transition-state theory on rev-vdW-DF2//r²SCAN+rVV10 predicts that the reaction O-H* + HfCl4 → O-HfCl3* + HCl at a full inhibitor layer of acetic acid (bound by AcOH + OH* → C2H3O2* + H2O; 4.1 per nm²), less one molecule per cell, on amorphous TiO2 with 4.1 OH/nm² (10 Pa gas pressure, 1.46 nm² cell) (remark: not checked against measurements; one patch of a glass that a learned potential made; with estimated vibrations) has a log10(net TOF / s⁻¹) at 150 °C, without competing reactions of 4.2, a log10(net TOF / s⁻¹) at 250 °C, without competing reactions of 4.1 and a log10(net TOF / s⁻¹) at 350 °C, without competing reactions of 3.8. transition-state theory on optB88-vdW//r²SCAN+rVV10 gives the reaction MoO2Cl2 → MoO2Cl* + Cl* on wurtzite CoO(0001) with 5.7 bridging OH per nm² (a model of cobalt's native oxide) (1.40 nm² cell, gas at 10 Pa) (remark: r2SCAN+rVV10 missed its lab check on sticking probabilities; includes a rearrangement of the surface; other bonds change too; the product can fall back, so it assumes a further step that takes 1 s; this method nearly closes the oxide's gap) a log10(net TOF / s⁻¹) at 150 °C, without competing reactions of 1.5, a log10(net TOF / s⁻¹) at 250 °C, without competing reactions of 1.4, a log10(net TOF / s⁻¹) at 350 °C, without competing reactions of 1.2 and a log10(net TOF / s⁻¹) at 450 °C, without competing reactions of 1.1. transition-state theory on HSE06-D3(BJ)//r²SCAN+rVV10 predicts that the reaction O-H* + MoCl5 → O-MoCl4* + HCl at a full inhibitor layer of (dimethylamino)trimethylsilane (bound by SiMe3(NMe2) + H* → SiC3H9* + C2H7N; 2.0 per nm²), less one molecule per cell, on beta-Si3N4 (0001) with 6.0 OH and 6.0 NH groups per nm² (10 Pa gas pressure, 1.50 nm² cell) (remark: not checked against measurements; from a constrained structure, not a true saddle; the slab has a lower form; with estimated vibrations) has a log10(net TOF / s⁻¹) at 250 °C, without competing reactions of 0.5, a log10(net TOF / s⁻¹) at 400 °C, without competing reactions of 0.8 and a log10(net TOF / s⁻¹) at 550 °C, without competing reactions of 0.6. transition-state theory on rev-vdW-DF2//r²SCAN+rVV10 predicts that the reaction Hf(NMe2)4 → HfC8H24N4(H2)* (in which the surface's O-H bond parts, with what it took from the surface in brackets; Hf(NMe2)4 = tetrakis(dimethylamido)hafnium) at a full inhibitor layer of trimethoxy(propyl)silane (bound by Si(nPr)(OMe)3 + H* → SiC5H13O2* + CH4O; 2.0 per nm²), less one molecule per cell, on W native oxide, modeled as a-WO3 with 4.1 OH/nm² (10 Pa gas pressure, 1.46 nm² cell) (remark: not checked against measurements; from a constrained structure, not a true saddle; one patch of a glass that a learned potential made; the final products' energy is unknown; with estimated vibrations) has a log10(net TOF / s⁻¹) at 150 °C, without competing reactions of -43.4, a log10(net TOF / s⁻¹) at 250 °C, without competing reactions of -36.2 and a log10(net TOF / s⁻¹) at 350 °C, without competing reactions of -31.3. transition-state theory on HSE06-D3(BJ)//r²SCAN+rVV10 gives the reaction Ru(tmm)(CO)3 → Ru(tmm)(CO)2* + CO (Ru(tmm)(CO)3 = tricarbonyl(trimethylenemethane)ruthenium) at a full inhibitor layer of butylphosphonic acid (bound by BuPO3H2 + OH* → PC4H10O3* + H2O; 4.5 per nm²) on m-ZrO2(-111) hydroxylated with 4.5 bridging OH nm⁻² (10 Pa gas pressure, 1.33 nm² cell) (remark: not checked against measurements; a surface atom is drawn up, over an unknown barrier; from a constrained structure, not a true saddle; the final products' energy is unknown; the reference layer relaxed to a lower form; with estimated vibrations) a log10(net TOF / s⁻¹) at 150 °C, without competing reactions of -94.2, a log10(net TOF / s⁻¹) at 250 °C, without competing reactions of -76.4 and a log10(net TOF / s⁻¹) at 350 °C, without competing reactions of -64.2. transition-state theory on ωB97M-V//r²SCAN+rVV10 predicts that the reaction O-[C5H13O2Si]* + Hf(NMe2)4 → O-Hf(NMe2)3* + [C5H13O2Si]NMe2 (Hf(NMe2)4 = tetrakis(dimethylamido)hafnium) at a full inhibitor layer of trimethoxy(propyl)silane (bound by Si(nPr)(OMe)3 + H* → SiC5H13O2* + CH4O; 2.8 per nm²), less one molecule per cell, on amorphous SiO2 with 4.1 OH/nm² (10 Pa gas pressure, 1.45 nm² cell) (remark: not checked against measurements; an unconfirmed saddle; one patch of a glass that a learned potential made; the slab has a lower form; with estimated vibrations) has a log10(net TOF / s⁻¹) at 150 °C, without competing reactions of -15.8, a log10(net TOF / s⁻¹) at 250 °C, without competing reactions of -13.6 and a log10(net TOF / s⁻¹) at 350 °C, without competing reactions of -12.1. transition-state theory on rev-vdW-DF2//r²SCAN+rVV10 predicts that the reaction RuO4 → RuO3* + O* at a full inhibitor layer of bis(dimethylamino)dimethylsilane (bound by SiMe2(NMe2)2 → SiC6H17N2* + ½ H2; 1.9 per nm²) on clean Ru(0001) surface (10 Pa gas pressure, 1.57 nm² cell) (remark: not checked against measurements; from a constrained structure, not a true saddle; other bonds change too; the adsorbed precursor is ionized, so this holds only at about one per cell; the inhibitors move aside, over an unknown barrier; with estimated vibrations) has a log10(net TOF / s⁻¹) at 150 °C, without competing reactions of 4.3, a log10(net TOF / s⁻¹) at 250 °C, without competing reactions of 4.3 and a log10(net TOF / s⁻¹) at 350 °C, without competing reactions of 4.2. transition-state theory on rev-vdW-DF2//r²SCAN+rVV10 predicts that the reaction Ru(dmbd)(CO)3 → Ru(CO)3* + dmbd* (Ru(dmbd)(CO)3 = tricarbonyl(2,3-dimethylbutadiene)ruthenium) at a full inhibitor layer of butanal (bound by butanal → C4H7O* + ½ H2; 5.6 per nm²) on clean TiN(100) (10 Pa gas pressure, 1.78 nm² cell) (remark: not checked against measurements; from a constrained structure, not a true saddle; the final products' energy is unknown; the inhibitors move aside, over an unknown barrier; with estimated vibrations) has a log10(net TOF / s⁻¹) at 150 °C, without competing reactions of -65.4, a log10(net TOF / s⁻¹) at 250 °C, without competing reactions of -53.5 and a log10(net TOF / s⁻¹) at 350 °C, without competing reactions of -45.5. transition-state theory on rev-vdW-DF2//r²SCAN+rVV10 predicts that the reaction [C2H3O2]* + HfCp2Me2 → Me* + [C2H3O2]Hf(C5H5)2Me* (HfCp2Me2 = bis(cyclopentadienyl)dimethylhafnium) at a full inhibitor layer of acetic acid (bound by AcOH → C2H3O2* + ½ H2; 7.4 per nm²) on bare W(110) (1.48 nm² cell, gas at 10 Pa) (remark: not checked against measurements; from a constrained structure, not a true saddle; the final products' energy is unknown; with estimated vibrations) has a log10(net TOF / s⁻¹) at 150 °C, without competing reactions of -85.7, a log10(net TOF / s⁻¹) at 250 °C, without competing reactions of -70.1 and a log10(net TOF / s⁻¹) at 350 °C, without competing reactions of -59.5. transition-state theory on r²SCAN+rVV10 gives the reaction C3H9OSi* + H2 → C3H10OSi + H* at a full inhibitor layer of (dimethylamino)trimethylsilane (bound by SiMe3(NMe2) + H* → SiC3H9* + C2H7N; 2.7 per nm²) on amorphous Al2O3 with 7.2 OH/nm² (10 Pa gas pressure, 1.11 nm² cell) (remark: this method missed its lab check on layers' densities and losses; one patch of a glass that a learned potential made; the slab has a lower form) a log10(net TOF / s⁻¹) at 150 °C, without competing reactions of -20.6, a log10(net TOF / s⁻¹) at 250 °C, without competing reactions of -16.1, a log10(net TOF / s⁻¹) at 350 °C, without competing reactions of -13.1 and a log10(net TOF / s⁻¹) at 450 °C, without competing reactions of -11.0. transition-state theory on r²SCAN+rVV10 gives the reaction Si-H* + SiH3Cl → Si-Cl* + SiH4 on 2×1-reconstructed Si(100) with both atoms of each dimer terminated by one H apiece (10 Pa gas pressure, 1.18 nm² cell) (remark: this method missed its lab check on sticking probabilities) a log10(net TOF / s⁻¹) at 150 °C, without competing reactions of -16.4, a log10(net TOF / s⁻¹) at 250 °C, without competing reactions of -12.9, a log10(net TOF / s⁻¹) at 350 °C, without competing reactions of -10.6 and a log10(net TOF / s⁻¹) at 450 °C, without competing reactions of -8.8. transition-state theory on HSE06-D3(BJ)//r²SCAN+rVV10 predicts that the reaction Ru(tmm)(CO)3 → Ru(tmm)(CO)2* + CO (Ru(tmm)(CO)3 = tricarbonyl(trimethylenemethane)ruthenium) at a full inhibitor layer of acetic acid (bound by AcOH + OH* → C2H3O2* + H2O; 5.6 per nm²), less one molecule per cell, on Cu2O(100) with a bridging OH density of 5.6 nm⁻², as a model of the native oxide on Cu (10 Pa gas pressure, 1.43 nm² cell) (remark: not checked against measurements; with estimated vibrations) has a log10(net TOF / s⁻¹) at 150 °C, without competing reactions of -27.8, a log10(net TOF / s⁻¹) at 250 °C, without competing reactions of -22.7 and a log10(net TOF / s⁻¹) at 350 °C, without competing reactions of -19.3. transition-state theory on rev-vdW-DF2//r²SCAN+rVV10 gives the reaction O-H* + HfCl4 → O-HfCl3* + HCl at a full inhibitor layer of trimethoxy(propyl)silane (bound by Si(nPr)(OMe)3 + H* → SiC5H13O2* + CH4O; 1.6 per nm²), less one molecule per cell, on amorphous Ta2O5 with 4.7 OH/nm² (10 Pa gas pressure, 1.27 nm² cell) (remark: not checked against measurements; one patch of a glass that a learned potential made; the slab has a lower form; with estimated vibrations) a log10(net TOF / s⁻¹) at 150 °C, without competing reactions of 4.2, a log10(net TOF / s⁻¹) at 250 °C, without competing reactions of 4.1 and a log10(net TOF / s⁻¹) at 350 °C, without competing reactions of 4.1. transition-state theory on optB88-vdW//r²SCAN+rVV10 gives the reaction O-[C6H11]* + MoO2Cl2 → O-MoOCl2(O[C6H11])* at a full inhibitor layer of 3-hexyne (bound by hexyne + H* → C6H11*; 2.7 per nm²) on amorphous MoO3 with 4.1 OH per nm² (a model of molybdenum's native oxide) (1.46 nm² cell, gas at 10 Pa) (remark: not checked against measurements; one patch of a glass that a learned potential made; the product can fall back, so it assumes a further step that takes 1 s; with estimated vibrations) a log10(net TOF / s⁻¹) at 250 °C, without competing reactions of -6.7, a log10(net TOF / s⁻¹) at 400 °C, without competing reactions of -7.7 and a log10(net TOF / s⁻¹) at 550 °C, without competing reactions of -8.8. transition-state theory on r²SCAN+rVV10 predicts that the reaction O-H* + HfCp2Cl2 → O-Hf(C5H5)Cl2* + CpH (HfCp2Cl2 = dichlorobis(cyclopentadienyl)hafnium) at a full inhibitor layer of aniline (bound by aniline + OH* → C6H6N* + H2O; 4.2 per nm²) on amorphous HfO2 with 6.7 OH/nm² (10 Pa gas pressure, 1.19 nm² cell) (remark: not checked against measurements; from a constrained structure, not a true saddle; one patch of a glass that a learned potential made; the final products' energy is unknown; with estimated vibrations) has a log10(net TOF / s⁻¹) at 150 °C, without competing reactions of -61.6, a log10(net TOF / s⁻¹) at 250 °C, without competing reactions of -50.3 and a log10(net TOF / s⁻¹) at 350 °C, without competing reactions of -42.6. transition-state theory on rev-vdW-DF2//r²SCAN+rVV10 predicts that the reaction Ru(tmm)(CO)3 → Ru(tmm)(CO)2* + CO (Ru(tmm)(CO)3 = tricarbonyl(trimethylenemethane)ruthenium) on amorphous InGaZnO4 with 6.9 OH/nm² (10 Pa gas pressure, 1.16 nm² cell) (remark: this method missed its lab check on sticking probabilities; one patch of a glass that a learned potential made; the slab has a lower form; with estimated vibrations) has a log10(net TOF / s⁻¹) at 150 °C, without competing reactions of -12.3, a log10(net TOF / s⁻¹) at 250 °C, without competing reactions of -10.0, a log10(net TOF / s⁻¹) at 350 °C, without competing reactions of -8.5 and a log10(net TOF / s⁻¹) at 450 °C, without competing reactions of -7.4. transition-state theory on r²SCAN+rVV10 gives the reaction aniline → NHPh* + H* (by N-H scission) on clean Rh(111) surface (10 Pa gas pressure, 0.99 nm² cell) (remark: this method missed its lab check on sticking probabilities; assumes that the H is carried off; r2SCAN+rVV10's magnetism here may be an artefact) a log10(net TOF / s⁻¹) at 150 °C, without competing reactions of 3.1, a log10(net TOF / s⁻¹) at 250 °C, without competing reactions of 4.3, a log10(net TOF / s⁻¹) at 350 °C, without competing reactions of 4.3 and a log10(net TOF / s⁻¹) at 450 °C, without competing reactions of 4.3. transition-state theory on rev-vdW-DF2//r²SCAN+rVV10 gives the reaction [C5H7O2]* + Hf(OiPr)4 → OiPr* + [C5H7O2]Hf(OiPr)3* (Hf(OiPr)4 = tetraisopropoxohafnium) at a full inhibitor layer of acetylacetone (enol) (bound by Hacac → C5H7O2* + ½ H2; 2.7 per nm²) on clean Cu(111) surface (10 Pa gas pressure, 1.48 nm² cell) (remark: not checked against measurements; a product has no bond to the surface, and might desorb; an unconfirmed saddle; the product can fall back, so it assumes a further step that takes 1 s; with estimated vibrations) a log10(net TOF / s⁻¹) at 150 °C, without competing reactions of -5.2, a log10(net TOF / s⁻¹) at 250 °C, without competing reactions of -7.0 and a log10(net TOF / s⁻¹) at 350 °C, without competing reactions of -8.4. transition-state theory on r²SCAN+rVV10 gives the reaction MoCl5 → MoCl4* + Cl* at a full inhibitor layer of (dimethylamino)trimethylsilane (bound by SiMe3(NMe2) → SiC5H14N* + ½ H2; 1.8 per nm²) on clean Pt(111) surface (10 Pa gas pressure, 1.67 nm² cell) (remark: not checked against measurements; an unconfirmed saddle; the inhibitors move aside, over an unknown barrier; the product can fall back, so it assumes a further step that takes 1 s; with estimated vibrations) a log10(net TOF / s⁻¹) at 250 °C, without competing reactions of 0.3, a log10(net TOF / s⁻¹) at 400 °C, without competing reactions of 0.4 and a log10(net TOF / s⁻¹) at 550 °C, without competing reactions of -1.1. transition-state theory on rev-vdW-DF2//r²SCAN+rVV10 predicts that the reaction Ru(tmm)(CO)3 → Ru(tmm)(CO)2* + CO* (Ru(tmm)(CO)3 = tricarbonyl(trimethylenemethane)ruthenium) at a full inhibitor layer of aniline (bound by aniline → C6H6N* + ½ H2; 2.6 per nm²), less one molecule per cell, on clean Mo(110) surface (10 Pa gas pressure, 1.54 nm² cell) (remark: not checked against measurements; from a constrained structure, not a true saddle; the product can fall back, so it assumes a further step that takes 1 s; with estimated vibrations) has a log10(net TOF / s⁻¹) at 150 °C, without competing reactions of -13.2, a log10(net TOF / s⁻¹) at 250 °C, without competing reactions of -10.6 and a log10(net TOF / s⁻¹) at 350 °C, without competing reactions of -8.9.